Relaxed structures from a DFT study of the etch step (*Cl)2(*O)TiCl2 → the surface without it + TiCl4(g) (TiCl4 leaving; once the site has reacted with 4 HCl) on bare anatase TiO2(001)

They can include metastable forms and reference structures, such as a clean host or a free molecule. Learned potentials proposed many of the starting structures, and made any amorphous part.

A slab (ClHO72Ti36), relaxed in r2SCAN+rVV10 with the first 54 atoms held:
110
Lattice="11.3252 0 0 0 11.3252 0 0 0 22.5" pbc="T T F"
O 3.769 2.027 6
O 7.544 2.027 6
O 11.319 2.027 6
O 3.769 5.802 6
O 7.544 5.802 6
O 11.319 5.802 6
O 3.769 9.577 6
O 7.544 9.577 6
O 11.319 9.577 6
Ti 3.769 3.681 6.552
Ti 7.544 3.681 6.552
Ti 11.319 3.681 6.552
Ti 3.769 7.456 6.552
Ti 7.544 7.456 6.552
Ti 11.319 7.456 6.552
Ti 3.769 11.231 6.552
Ti 7.544 11.231 6.552
Ti 11.319 11.231 6.552
O 1.882 0.134 6.915
O 5.657 0.134 6.915
O 9.432 0.134 6.915
O 1.882 3.909 6.915
O 5.657 3.909 6.915
O 9.432 3.909 6.915
O 1.882 7.684 6.915
O 5.657 7.684 6.915
O 9.432 7.684 6.915
O 3.769 3.637 8.476
O 7.544 3.637 8.476
O 11.319 3.637 8.476
O 3.769 7.412 8.476
O 7.544 7.412 8.476
O 11.319 7.412 8.476
O 3.769 11.187 8.476
O 7.544 11.187 8.476
O 11.319 11.187 8.476
Ti 1.881 3.761 8.87
Ti 5.657 3.761 8.87
Ti 9.432 3.761 8.87
Ti 1.881 7.536 8.87
Ti 5.657 7.536 8.87
Ti 9.432 7.536 8.87
Ti 1.881 11.311 8.87
Ti 5.657 11.311 8.87
Ti 9.432 11.311 8.87
O 1.881 1.839 9.29
O 5.657 1.839 9.29
O 9.432 1.839 9.29
O 1.881 5.614 9.29
O 5.657 5.614 9.29
O 9.432 5.614 9.29
O 1.881 9.389 9.29
O 5.657 9.389 9.29
O 9.432 9.389 9.29
O 1.811 3.727 10.872
O 5.66 3.723 10.861
O 9.507 3.727 10.871
O 1.904 7.505 10.851
O 5.659 7.497 10.859
O 9.414 7.504 10.851
O 1.921 11.278 10.852
O 5.659 11.287 10.861
O 9.398 11.278 10.852
Ti 1.922 9.409 11.242
Ti 9.396 9.41 11.243
Ti 1.842 1.864 11.28
Ti 5.659 1.879 11.299
Ti 9.475 1.866 11.281
Ti 1.844 5.636 11.289
Ti 5.659 5.647 11.289
Ti 9.474 5.638 11.289
Ti 5.659 9.428 11.266
O 11.321 9.346 11.597
O 11.321 1.663 11.677
O 3.749 1.786 11.695
O 7.569 1.786 11.695
O 3.762 5.51 11.68
O 7.556 5.51 11.68
O 11.321 5.676 11.702
O 3.787 9.299 11.656
O 7.53 9.3 11.656
O 5.659 1.985 13.249
O 1.867 5.811 13.242
O 5.659 5.774 13.246
O 9.451 5.811 13.242
O 1.89 9.524 13.186
O 9.427 9.524 13.186
O 5.659 9.579 13.229
O 1.812 1.977 13.267
O 9.506 1.978 13.268
Ti 11.321 9.444 13.476
Ti 3.75 1.79 13.603
Ti 7.567 1.79 13.603
Ti 3.758 5.551 13.589
Ti 7.56 5.551 13.59
Ti 3.78 9.341 13.59
Ti 7.538 9.341 13.59
Ti 11.321 1.52 13.712
Ti 11.322 6.098 13.728
O 3.743 0.125 14.131
O 7.574 0.125 14.131
O 3.743 3.885 14.118
O 7.575 3.885 14.118
O 3.777 7.691 14.133
O 7.539 7.691 14.133
O 11.321 11.172 14.172
O 11.322 7.82 14.258
O 11.322 5.219 15.246
H 11.323 4.284 15.536
Cl 0 2.322 15.857

A slab (Cl2H2O72Ti36), relaxed in r2SCAN+rVV10 with the first 54 atoms held:
112
Lattice="11.3252 0 0 0 11.3252 0 0 0 22.5" pbc="T T F"
O 3.769 2.027 6
O 7.544 2.027 6
O 11.319 2.027 6
O 3.769 5.802 6
O 7.544 5.802 6
O 11.319 5.802 6
O 3.769 9.577 6
O 7.544 9.577 6
O 11.319 9.577 6
Ti 3.769 3.681 6.552
Ti 7.544 3.681 6.552
Ti 11.319 3.681 6.552
Ti 3.769 7.456 6.552
Ti 7.544 7.456 6.552
Ti 11.319 7.456 6.552
Ti 3.769 11.231 6.552
Ti 7.544 11.231 6.552
Ti 11.319 11.231 6.552
O 1.882 0.134 6.915
O 5.657 0.134 6.915
O 9.432 0.134 6.915
O 1.882 3.909 6.915
O 5.657 3.909 6.915
O 9.432 3.909 6.915
O 1.882 7.684 6.915
O 5.657 7.684 6.915
O 9.432 7.684 6.915
O 3.769 3.637 8.476
O 7.544 3.637 8.476
O 11.319 3.637 8.476
O 3.769 7.412 8.476
O 7.544 7.412 8.476
O 11.319 7.412 8.476
O 3.769 11.187 8.476
O 7.544 11.187 8.476
O 11.319 11.187 8.476
Ti 1.881 3.761 8.87
Ti 5.657 3.761 8.87
Ti 9.432 3.761 8.87
Ti 1.881 7.536 8.87
Ti 5.657 7.536 8.87
Ti 9.432 7.536 8.87
Ti 1.881 11.311 8.87
Ti 5.657 11.311 8.87
Ti 9.432 11.311 8.87
O 1.881 1.839 9.29
O 5.657 1.839 9.29
O 9.432 1.839 9.29
O 1.881 5.614 9.29
O 5.657 5.614 9.29
O 9.432 5.614 9.29
O 1.881 9.389 9.29
O 5.657 9.389 9.29
O 9.432 9.389 9.29
O 9.424 7.529 10.796
O 1.823 3.721 10.872
O 5.702 3.719 10.875
O 9.444 3.722 10.889
O 1.856 7.496 10.857
O 5.689 7.497 10.859
O 1.916 11.287 10.866
O 5.638 11.287 10.858
O 9.413 11.285 10.862
Ti 1.89 9.391 11.237
Ti 5.664 9.394 11.236
Ti 9.416 9.407 11.23
Ti 1.803 1.85 11.302
Ti 5.732 1.848 11.298
Ti 9.425 1.876 11.315
Ti 1.804 5.607 11.289
Ti 5.753 5.609 11.302
Ti 9.42 5.657 11.274
O 3.776 9.263 11.621
O 7.533 9.32 11.639
O 11.324 9.341 11.615
O 11.296 1.77 11.743
O 3.77 1.943 11.697
O 3.761 5.568 11.669
O 7.57 5.556 11.688
O 11.303 5.59 11.687
O 7.56 1.796 11.763
O 9.457 6.304 13.078
O 5.661 5.763 13.248
O 9.437 9.428 13.181
O 1.905 9.485 13.184
O 5.627 9.559 13.197
O 5.662 1.739 13.293
O 1.854 1.818 13.284
O 1.848 5.741 13.264
O 9.437 1.815 13.351
Ti 3.786 2.025 13.54
Ti 3.776 5.635 13.502
Ti 3.786 9.254 13.525
Ti 11.315 9.4 13.524
Ti 7.539 9.407 13.575
Ti 7.6 6.115 13.733
Ti 11.268 6.12 13.664
Ti 7.557 1.488 13.822
Ti 11.303 1.493 13.794
O 3.778 3.786 13.999
O 3.772 7.561 14.046
O 0.029 11.118 14.218
O 3.622 11.302 14.223
O 7.593 11.129 14.268
O 0.09 7.817 14.351
O 7.458 7.884 14.434
H 2.684 11.305 14.469
O 8.02 5.031 14.886
O 10.778 4.988 14.914
H 9.813 4.847 15.104
Cl 0.173 2.32 15.833
Cl 7.367 2.373 15.824

A slab (Cl2H2O72Ti36), relaxed in r2SCAN+rVV10 with the first 54 atoms held:
112
Lattice="11.3252 0 0 0 11.3252 0 0 0 22.5" pbc="T T F"
O 3.769 2.027 6
O 7.544 2.027 6
O 11.319 2.027 6
O 3.769 5.802 6
O 7.544 5.802 6
O 11.319 5.802 6
O 3.769 9.577 6
O 7.544 9.577 6
O 11.319 9.577 6
Ti 3.769 3.681 6.552
Ti 7.544 3.681 6.552
Ti 11.319 3.681 6.552
Ti 3.769 7.456 6.552
Ti 7.544 7.456 6.552
Ti 11.319 7.456 6.552
Ti 3.769 11.231 6.552
Ti 7.544 11.231 6.552
Ti 11.319 11.231 6.552
O 1.882 0.134 6.915
O 5.657 0.134 6.915
O 9.432 0.134 6.915
O 1.882 3.909 6.915
O 5.657 3.909 6.915
O 9.432 3.909 6.915
O 1.882 7.684 6.915
O 5.657 7.684 6.915
O 9.432 7.684 6.915
O 3.769 3.637 8.476
O 7.544 3.637 8.476
O 11.319 3.637 8.476
O 3.769 7.412 8.476
O 7.544 7.412 8.476
O 11.319 7.412 8.476
O 3.769 11.187 8.476
O 7.544 11.187 8.476
O 11.319 11.187 8.476
Ti 1.881 3.761 8.87
Ti 5.657 3.761 8.87
Ti 9.432 3.761 8.87
Ti 1.881 7.536 8.87
Ti 5.657 7.536 8.87
Ti 9.432 7.536 8.87
Ti 1.881 11.311 8.87
Ti 5.657 11.311 8.87
Ti 9.432 11.311 8.87
O 1.881 1.839 9.29
O 5.657 1.839 9.29
O 9.432 1.839 9.29
O 1.881 5.614 9.29
O 5.657 5.614 9.29
O 9.432 5.614 9.29
O 1.881 9.389 9.29
O 5.657 9.389 9.29
O 9.432 9.389 9.29
O 5.681 7.504 10.849
O 9.437 7.517 10.829
O 1.805 3.718 10.872
O 5.705 3.717 10.874
O 9.462 3.718 10.89
O 1.862 7.504 10.853
O 1.937 11.293 10.863
O 5.636 11.29 10.859
O 9.399 11.284 10.858
Ti 1.902 9.396 11.231
Ti 5.664 9.396 11.234
Ti 9.409 9.397 11.227
Ti 1.814 1.857 11.296
Ti 5.736 1.855 11.297
Ti 9.413 1.868 11.306
Ti 1.807 5.619 11.284
Ti 5.758 5.619 11.293
Ti 9.423 5.639 11.308
O 3.78 9.264 11.623
O 7.532 9.31 11.632
O 0.004 9.365 11.596
O 11.298 1.732 11.737
O 3.768 1.947 11.705
O 3.76 5.549 11.651
O 7.568 5.564 11.677
O 11.316 5.615 11.709
O 7.558 1.799 11.758
O 1.874 5.783 13.239
O 5.639 5.84 13.211
O 9.465 6.062 13.183
O 9.442 9.445 13.17
O 1.907 9.51 13.18
O 5.63 9.567 13.198
O 5.667 1.766 13.305
O 9.439 1.834 13.339
O 1.84 1.863 13.298
Ti 3.792 2.044 13.545
Ti 3.78 5.648 13.49
Ti 3.789 9.267 13.53
Ti 11.319 9.418 13.49
Ti 7.538 9.407 13.572
Ti 11.297 1.488 13.746
Ti 11.306 6.109 13.712
Ti 7.559 1.499 13.837
Ti 7.563 6.096 13.78
O 3.784 3.808 14
O 3.763 7.59 14.055
O 3.618 0.015 14.223
O 0.034 11.135 14.21
O 7.599 11.139 14.248
O 0.081 7.828 14.294
O 7.486 7.902 14.442
H 2.678 0.011 14.46
O 7.641 5.023 14.98
O 11.225 5.173 15.178
H 11.118 4.27 15.534
Cl 0.045 2.302 15.86
Cl 7.452 2.309 15.869

A slab (Cl2H2O72Ti36), relaxed in r2SCAN+rVV10 with the first 54 atoms held:
112
Lattice="11.3252 0 0 0 11.3252 0 0 0 22.5" pbc="T T F"
O 3.769 2.027 6
O 7.544 2.027 6
O 11.319 2.027 6
O 3.769 5.802 6
O 7.544 5.802 6
O 11.319 5.802 6
O 3.769 9.577 6
O 7.544 9.577 6
O 11.319 9.577 6
Ti 3.769 3.681 6.552
Ti 7.544 3.681 6.552
Ti 11.319 3.681 6.552
Ti 3.769 7.456 6.552
Ti 7.544 7.456 6.552
Ti 11.319 7.456 6.552
Ti 3.769 11.231 6.552
Ti 7.544 11.231 6.552
Ti 11.319 11.231 6.552
O 1.882 0.134 6.915
O 5.657 0.134 6.915
O 9.432 0.134 6.915
O 1.882 3.909 6.915
O 5.657 3.909 6.915
O 9.432 3.909 6.915
O 1.882 7.684 6.915
O 5.657 7.684 6.915
O 9.432 7.684 6.915
O 3.769 3.637 8.476
O 7.544 3.637 8.476
O 11.319 3.637 8.476
O 3.769 7.412 8.476
O 7.544 7.412 8.476
O 11.319 7.412 8.476
O 3.769 11.187 8.476
O 7.544 11.187 8.476
O 11.319 11.187 8.476
Ti 1.881 3.761 8.87
Ti 5.657 3.761 8.87
Ti 9.432 3.761 8.87
Ti 1.881 7.536 8.87
Ti 5.657 7.536 8.87
Ti 9.432 7.536 8.87
Ti 1.881 11.311 8.87
Ti 5.657 11.311 8.87
Ti 9.432 11.311 8.87
O 1.881 1.839 9.29
O 5.657 1.839 9.29
O 9.432 1.839 9.29
O 1.881 5.614 9.29
O 5.657 5.614 9.29
O 9.432 5.614 9.29
O 1.881 9.389 9.29
O 5.657 9.389 9.29
O 9.432 9.389 9.29
O 1.876 7.51 10.847
O 9.432 7.507 10.839
O 1.864 3.736 10.874
O 5.647 3.713 10.875
O 9.451 3.738 10.868
O 5.626 7.501 10.852
O 1.954 11.27 10.861
O 5.66 11.293 10.878
O 9.351 11.263 10.858
Ti 1.769 1.852 11.228
Ti 9.394 9.41 11.25
O 0.013 1.712 11.328
Ti 9.515 1.856 11.275
Ti 1.859 5.636 11.263
Ti 5.651 5.645 11.274
Ti 9.421 5.629 11.263
Ti 1.893 9.412 11.255
Ti 5.641 9.427 11.271
Ti 5.722 1.878 11.358
O 7.531 5.556 11.65
O 11.309 9.358 11.65
O 3.751 5.536 11.661
O 11.311 5.636 11.683
O 3.761 9.295 11.672
O 7.521 9.256 11.659
O 3.738 1.8 11.817
O 7.573 1.826 11.785
O 9.635 1.87 13.209
O 1.864 5.826 13.217
O 5.628 5.77 13.23
O 9.428 5.859 13.205
O 9.428 9.45 13.214
O 1.854 9.509 13.22
O 5.638 9.531 13.231
O 5.704 1.928 13.369
O 1.561 2.108 13.402
Ti 11.303 9.367 13.547
Ti 3.852 1.77 13.648
H 1.624 3.055 13.63
Ti 3.75 5.573 13.571
Ti 7.535 5.594 13.59
Ti 11.292 5.947 13.61
Ti 3.757 9.328 13.598
Ti 7.521 9.288 13.582
Ti 7.683 1.702 13.75
O 7.57 11.314 14.034
O 3.7 0.083 14.121
O 3.665 3.883 14.091
O 7.574 3.955 14.09
O 3.749 7.664 14.14
O 7.51 7.65 14.187
O 0.004 7.675 14.232
O 11.264 11.127 14.345
Ti 11.071 1.514 14.427
O 11.292 4.42 14.634
H 0.357 4.227 15.499
Cl 9.086 1.821 15.87
Cl 0.942 2.056 16.324

A slab (Cl2H2O72Ti36), relaxed in r2SCAN+rVV10 with the first 54 atoms held:
112
Lattice="11.3252 0 0 0 11.3252 0 0 0 25" pbc="T T F"
O 3.769 2.027 6
O 7.544 2.027 6
O 11.319 2.027 6
O 3.769 5.802 6
O 7.544 5.802 6
O 11.319 5.802 6
O 3.769 9.577 6
O 7.544 9.577 6
O 11.319 9.577 6
Ti 3.769 3.681 6.552
Ti 7.544 3.681 6.552
Ti 11.319 3.681 6.552
Ti 3.769 7.456 6.552
Ti 7.544 7.456 6.552
Ti 11.319 7.456 6.552
Ti 3.769 11.231 6.552
Ti 7.544 11.231 6.552
Ti 11.319 11.231 6.552
O 1.882 0.134 6.915
O 5.657 0.134 6.915
O 9.432 0.134 6.915
O 1.882 3.909 6.915
O 5.657 3.909 6.915
O 9.432 3.909 6.915
O 1.882 7.684 6.915
O 5.657 7.684 6.915
O 9.432 7.684 6.915
O 3.769 3.637 8.476
O 7.544 3.637 8.476
O 11.319 3.637 8.476
O 3.769 7.412 8.476
O 7.544 7.412 8.476
O 11.319 7.412 8.476
O 3.769 11.187 8.476
O 7.544 11.187 8.476
O 11.319 11.187 8.476
Ti 1.881 3.761 8.87
Ti 5.657 3.761 8.87
Ti 9.432 3.761 8.87
Ti 1.881 7.536 8.87
Ti 5.657 7.536 8.87
Ti 9.432 7.536 8.87
Ti 1.881 11.311 8.87
Ti 5.657 11.311 8.87
Ti 9.432 11.311 8.87
O 1.881 1.839 9.29
O 5.657 1.839 9.29
O 9.432 1.839 9.29
O 1.881 5.614 9.29
O 5.657 5.614 9.29
O 9.432 5.614 9.29
O 1.881 9.389 9.29
O 5.657 9.389 9.29
O 9.432 9.389 9.29
O 1.877 7.511 10.848
O 9.435 7.507 10.839
O 1.865 3.736 10.874
O 5.649 3.713 10.875
O 9.452 3.738 10.868
O 5.628 7.501 10.852
O 1.956 11.27 10.861
O 5.662 11.292 10.878
O 9.352 11.263 10.858
Ti 1.768 1.851 11.228
Ti 9.395 9.41 11.25
O 0.013 1.713 11.327
Ti 9.514 1.857 11.274
Ti 1.86 5.636 11.263
Ti 5.653 5.645 11.274
Ti 9.423 5.63 11.263
Ti 1.894 9.411 11.255
Ti 5.643 9.426 11.271
Ti 5.723 1.878 11.358
O 7.534 5.556 11.65
O 11.311 9.36 11.65
O 3.753 5.536 11.661
O 11.313 5.636 11.683
O 3.762 9.296 11.672
O 7.522 9.256 11.659
O 3.74 1.801 11.817
O 7.574 1.826 11.785
O 9.637 1.871 13.209
O 1.866 5.825 13.218
O 5.63 5.77 13.229
O 9.43 5.857 13.206
O 1.856 9.509 13.22
O 5.639 9.531 13.231
O 9.429 9.45 13.214
O 5.706 1.928 13.37
O 1.561 2.108 13.401
Ti 11.305 9.367 13.547
Ti 3.854 1.77 13.648
H 1.624 3.056 13.629
Ti 3.751 5.572 13.57
Ti 7.537 5.593 13.59
Ti 11.294 5.947 13.61
Ti 3.758 9.327 13.598
Ti 7.523 9.287 13.582
Ti 7.685 1.702 13.751
O 7.572 11.314 14.034
O 3.7 0.083 14.121
O 3.666 3.883 14.092
O 7.576 3.954 14.091
O 3.752 7.664 14.14
O 7.511 7.649 14.187
O 0.005 7.675 14.232
O 11.266 11.128 14.344
Ti 11.072 1.514 14.427
O 11.292 4.422 14.638
H 0.369 4.226 15.497
Cl 9.087 1.821 15.87
Cl 0.945 2.056 16.323

A slab (Cl3H3O72Ti36), relaxed in r2SCAN+rVV10 with the first 54 atoms held:
114
Lattice="11.3252 0 0 0 11.3252 0 0 0 25" pbc="T T F"
O 3.769 2.027 6
O 7.544 2.027 6
O 11.319 2.027 6
O 3.769 5.802 6
O 7.544 5.802 6
O 11.319 5.802 6
O 3.769 9.577 6
O 7.544 9.577 6
O 11.319 9.577 6
Ti 3.769 3.681 6.552
Ti 7.544 3.681 6.552
Ti 11.319 3.681 6.552
Ti 3.769 7.456 6.552
Ti 7.544 7.456 6.552
Ti 11.319 7.456 6.552
Ti 3.769 11.231 6.552
Ti 7.544 11.231 6.552
Ti 11.319 11.231 6.552
O 1.882 0.134 6.915
O 5.657 0.134 6.915
O 9.432 0.134 6.915
O 1.882 3.909 6.915
O 5.657 3.909 6.915
O 9.432 3.909 6.915
O 1.882 7.684 6.915
O 5.657 7.684 6.915
O 9.432 7.684 6.915
O 3.769 3.637 8.476
O 7.544 3.637 8.476
O 11.319 3.637 8.476
O 3.769 7.412 8.476
O 7.544 7.412 8.476
O 11.319 7.412 8.476
O 3.769 11.187 8.476
O 7.544 11.187 8.476
O 11.319 11.187 8.476
Ti 1.881 3.761 8.87
Ti 5.657 3.761 8.87
Ti 9.432 3.761 8.87
Ti 1.881 7.536 8.87
Ti 5.657 7.536 8.87
Ti 9.432 7.536 8.87
Ti 1.881 11.311 8.87
Ti 5.657 11.311 8.87
Ti 9.432 11.311 8.87
O 1.881 1.839 9.29
O 5.657 1.839 9.29
O 9.432 1.839 9.29
O 1.881 5.614 9.29
O 5.657 5.614 9.29
O 9.432 5.614 9.29
O 1.881 9.389 9.29
O 5.657 9.389 9.29
O 9.432 9.389 9.29
O 5.598 7.51 10.848
O 9.506 7.499 10.818
O 1.864 3.728 10.863
O 5.629 3.738 10.859
O 9.469 3.731 10.886
O 1.909 7.515 10.86
O 1.905 11.289 10.855
O 5.751 11.292 10.871
O 9.329 11.271 10.875
Ti 9.518 5.588 11.248
Ti 9.439 9.354 11.233
Ti 9.471 1.786 11.317
Ti 1.728 1.864 11.299
Ti 5.689 1.871 11.287
Ti 1.87 5.626 11.273
Ti 5.626 5.641 11.252
Ti 1.913 9.428 11.252
Ti 5.68 9.421 11.261
O 11.267 1.797 11.566
O 7.557 5.682 11.6
O 7.543 9.226 11.628
O 0.015 9.404 11.616
O 3.787 1.769 11.741
O 7.552 2.052 11.714
O 3.762 5.528 11.671
O 0.025 5.63 11.687
O 3.802 9.361 11.681
O 9.437 9.187 13.138
O 1.887 5.742 13.243
O 5.666 5.75 13.203
O 9.465 5.871 13.178
O 1.885 9.542 13.222
O 5.713 1.897 13.308
O 1.881 1.962 13.278
O 5.727 9.511 13.257
O 9.193 1.487 13.498
Ti 7.57 5.782 13.465
Ti 0.024 9.315 13.543
Ti 3.818 1.732 13.606
Ti 3.769 5.53 13.594
Ti 7.573 9.098 13.57
Ti 3.797 9.341 13.6
Ti 7.514 2.326 13.672
Ti 0.018 5.982 13.703
H 1.138 1.88 13.899
O 7.678 4.046 14.038
O 3.8 0.056 14.146
O 3.813 3.866 14.106
O 3.787 7.677 14.118
O 7.496 7.472 14.262
O 0.087 7.689 14.284
O 10.973 10.805 14.534
O 7.973 10.567 14.732
Ti 9.684 0.496 15.154
O 11.242 5.004 15.151
H 11.086 4.074 15.41
H 7.322 10.794 15.412
Cl 11.158 2.127 15.86
Cl 7.446 1.799 15.958
Cl 9.534 10.935 17.229

A slab (Cl4H4O72Ti36), relaxed in r2SCAN+rVV10 with the first 54 atoms held:
116
Lattice="11.3252 0 0 0 11.3252 0 0 0 25" pbc="T T F"
O 3.769 2.027 6
O 7.544 2.027 6
O 11.319 2.027 6
O 3.769 5.802 6
O 7.544 5.802 6
O 11.319 5.802 6
O 3.769 9.577 6
O 7.544 9.577 6
O 11.319 9.577 6
Ti 3.769 3.681 6.552
Ti 7.544 3.681 6.552
Ti 11.319 3.681 6.552
Ti 3.769 7.456 6.552
Ti 7.544 7.456 6.552
Ti 11.319 7.456 6.552
Ti 3.769 11.231 6.552
Ti 7.544 11.231 6.552
Ti 11.319 11.231 6.552
O 1.882 0.134 6.915
O 5.657 0.134 6.915
O 9.432 0.134 6.915
O 1.882 3.909 6.915
O 5.657 3.909 6.915
O 9.432 3.909 6.915
O 1.882 7.684 6.915
O 5.657 7.684 6.915
O 9.432 7.684 6.915
O 3.769 3.637 8.476
O 7.544 3.637 8.476
O 11.319 3.637 8.476
O 3.769 7.412 8.476
O 7.544 7.412 8.476
O 11.319 7.412 8.476
O 3.769 11.187 8.476
O 7.544 11.187 8.476
O 11.319 11.187 8.476
Ti 1.881 3.761 8.87
Ti 5.657 3.761 8.87
Ti 9.432 3.761 8.87
Ti 1.881 7.536 8.87
Ti 5.657 7.536 8.87
Ti 9.432 7.536 8.87
Ti 1.881 11.311 8.87
Ti 5.657 11.311 8.87
Ti 9.432 11.311 8.87
O 1.881 1.839 9.29
O 5.657 1.839 9.29
O 9.432 1.839 9.29
O 1.881 5.614 9.29
O 5.657 5.614 9.29
O 9.432 5.614 9.29
O 1.881 9.389 9.29
O 5.657 9.389 9.29
O 9.432 9.389 9.29
O 1.958 3.735 10.846
O 9.335 3.734 10.83
O 9.462 7.494 10.835
O 5.761 3.715 10.872
O 1.859 7.512 10.869
O 5.63 7.514 10.853
O 1.85 11.295 10.882
O 5.737 11.292 10.875
O 9.358 11.283 10.863
Ti 5.454 1.859 11.249
Ti 9.458 5.592 11.242
Ti 9.575 1.834 11.277
Ti 1.78 1.892 11.302
Ti 1.873 5.635 11.258
Ti 5.647 5.639 11.255
Ti 1.795 9.432 11.306
Ti 5.659 9.41 11.286
Ti 9.456 9.374 11.26
O 0.003 2.036 11.515
O 3.78 5.549 11.634
O 11.319 5.535 11.648
O 3.762 1.826 11.709
O 7.552 5.677 11.656
O 3.747 9.329 11.704
O 7.528 9.284 11.675
O 11.293 9.369 11.683
O 8.331 2.021 12.626
O 5.825 1.828 13.073
O 1.875 5.647 13.203
O 5.667 5.726 13.199
O 9.436 5.654 13.217
O 9.401 9.129 13.193
O 2.014 1.914 13.322
O 5.688 9.424 13.283
O 1.802 9.493 13.318
Ti 3.773 5.527 13.57
Ti 0.005 5.74 13.628
Ti 7.549 5.718 13.552
Ti 7.541 9.068 13.606
Ti 3.723 9.25 13.586
Cl 10.702 0.44 13.686
H 1.308 1.42 13.78
Ti 3.968 1.681 13.786
Ti 11.243 9.208 13.813
Ti 7.378 2.327 14.145
O 3.827 3.877 14.08
O 3.739 7.579 14.112
O 3.819 11.304 14.058
O 0.056 7.462 14.17
O 7.506 7.409 14.277
O 7.475 4.066 14.411
O 7.891 10.516 14.842
O 0.018 4.501 14.929
H 0.642 3.788 15.104
H 7.159 10.752 15.433
O 8.594 1.635 15.47
O 10.697 9.733 15.514
Cl 5.468 1.841 15.784
Ti 9.696 11.159 15.895
H 9.008 2.335 15.996
Cl 11.193 1.198 16.895
Cl 8.572 10.58 17.735

A slab (Cl4H4O72Ti36), relaxed in r2SCAN+rVV10 with the first 54 atoms held:
116
Lattice="11.3252 0 0 0 11.3252 0 0 0 25" pbc="T T F"
O 3.769 2.027 6
O 7.544 2.027 6
O 11.319 2.027 6
O 3.769 5.802 6
O 7.544 5.802 6
O 11.319 5.802 6
O 3.769 9.577 6
O 7.544 9.577 6
O 11.319 9.577 6
Ti 3.769 3.681 6.552
Ti 7.544 3.681 6.552
Ti 11.319 3.681 6.552
Ti 3.769 7.456 6.552
Ti 7.544 7.456 6.552
Ti 11.319 7.456 6.552
Ti 3.769 11.231 6.552
Ti 7.544 11.231 6.552
Ti 11.319 11.231 6.552
O 1.882 0.134 6.915
O 5.657 0.134 6.915
O 9.432 0.134 6.915
O 1.882 3.909 6.915
O 5.657 3.909 6.915
O 9.432 3.909 6.915
O 1.882 7.684 6.915
O 5.657 7.684 6.915
O 9.432 7.684 6.915
O 3.769 3.637 8.476
O 7.544 3.637 8.476
O 11.319 3.637 8.476
O 3.769 7.412 8.476
O 7.544 7.412 8.476
O 11.319 7.412 8.476
O 3.769 11.187 8.476
O 7.544 11.187 8.476
O 11.319 11.187 8.476
Ti 1.881 3.761 8.87
Ti 5.657 3.761 8.87
Ti 9.432 3.761 8.87
Ti 1.881 7.536 8.87
Ti 5.657 7.536 8.87
Ti 9.432 7.536 8.87
Ti 1.881 11.311 8.87
Ti 5.657 11.311 8.87
Ti 9.432 11.311 8.87
O 1.881 1.839 9.29
O 5.657 1.839 9.29
O 9.432 1.839 9.29
O 1.881 5.614 9.29
O 5.657 5.614 9.29
O 9.432 5.614 9.29
O 1.881 9.389 9.29
O 5.657 9.389 9.29
O 9.432 9.389 9.29
O 9.498 3.741 10.832
O 9.489 7.504 10.832
O 1.815 3.703 10.869
O 5.753 3.71 10.869
O 1.883 7.516 10.874
O 5.656 7.515 10.853
O 1.878 11.301 10.871
O 5.731 11.296 10.869
O 9.388 11.279 10.865
Ti 5.419 1.856 11.238
Ti 9.57 1.855 11.248
Ti 1.876 5.628 11.272
Ti 5.662 5.638 11.256
Ti 9.497 5.618 11.252
Ti 1.858 9.43 11.286
Ti 5.703 9.413 11.29
Ti 9.455 9.385 11.262
Ti 1.742 1.867 11.364
O 3.784 5.502 11.624
O 7.575 5.641 11.636
O 3.723 1.824 11.718
O 0.015 5.599 11.666
O 3.789 9.34 11.699
O 7.561 9.318 11.682
O 0.005 9.435 11.683
O 11.279 1.774 11.845
O 8.275 2.006 12.485
O 5.816 1.82 13.048
H 10.91 0.585 13.237
O 1.901 5.63 13.208
O 9.454 5.701 13.207
O 5.675 5.787 13.177
O 9.44 9.103 13.183
O 5.731 9.441 13.287
O 1.856 9.553 13.28
O 2.054 1.922 13.35
Ti 7.57 5.754 13.536
Ti 3.791 5.523 13.567
Ti 3.791 9.275 13.592
Ti 0.025 5.807 13.668
Ti 7.606 9.097 13.657
Ti 0.007 9.3 13.696
Ti 4.01 1.697 13.816
O 10.727 11.258 13.939
H 1.372 1.816 14.035
Ti 7.391 2.371 14.089
O 3.893 3.881 14.09
O 0.12 7.544 14.063
O 3.753 7.608 14.101
O 3.867 11.32 14.104
O 7.521 7.437 14.297
O 7.479 4.119 14.358
O 8.025 10.43 14.956
O 8.733 1.694 15.117
O 11.312 4.768 15.095
H 11.285 3.877 15.48
Ti 9.812 0.402 15.645
H 7.364 10.637 15.633
Cl 5.607 1.872 15.771
Cl 11.07 9.564 16.063
Cl 0.284 1.757 16.167
Cl 8.982 0.107 17.704
